First-principles data

compound & case & method & remark & result \\
\hline
bismuth germanate (110) [I-43d] with a xenon difluoride (110) [I4/mmm] overlayer & - & r²SCAN+rVV10 & - & separation work 0.26 J m-2; minimum interfacial distance 2.73 Å; interface dipole potential step ΔV -0.43 eV \\
CoSi$_2$(110) contact to Si(110) with carbon substituted for silicon at the interface & 1.59×10¹⁴ per cm² & r2SCAN & another sort of site lies lower; the contact is strongly strained; a lone dopant may differ; an idealized interface; this method failed its lab check & dopant energy on the Si sublattice deep inside CoSi$_2$, relative to the primary interface site 2.18 eV; dopant energy on the Co sublattice deep inside CoSi$_2$, relative to the primary interface site 0.95 eV \\
I4/mcm Co2B(211) on R-3 SbI3(10-11) & - & r²SCAN+rVV10 & - & minimum interfacial distance 2.49 Å; interface dipole potential step ΔV -0.20 eV \\
bismuth stannate (110) [Fd-3m] with an AlInAs$_2$(100) [P-4m2] [zincblende (110)] overlayer & - & r²SCAN+rVV10 & - & separation work 0.90 J m-2; minimum interfacial distance 1.75 Å; interface dipole potential step ΔV -0.03 eV \\
Ga$_2$Si$_2$O$_7$ gate dielectric on single-layer tungsten diselenide & - & r2SCAN & a learned potential made the glass; this method failed its lab check & density ρ of the insulating film 3.171 g/cm^3; relative permittivity of the insulating film at optical frequencies 2.478 \\
Th$_2$N$_2$Te(101) [I4/mmm] with an aluminum arsenide (110) [F-43m] overlayer & - & r²SCAN+rVV10 with HSE06 band edges & - & band offset VBM(AlAs) − VBM(Th$_2$N$_2$Te) -0.38 eV; band offset CBM(AlAs) − CBM(Th$_2$N$_2$Te) -0.44 eV \\
crystalline MoVN$_2$/alumina interface, interfacial oxygen 4.5 nm⁻² & - & r2SCAN & a learned potential made the glass & vacuum work function of the separated metal slab 5.713 eV \\
Cmce LaOS(201) on Imma Zn2SnO4(010) [spinel (110)] & - & r²SCAN+rVV10 & - & separation work 1.58 J m-2; minimum interfacial distance 1.95 Å; interface dipole potential step ΔV -0.50 eV \\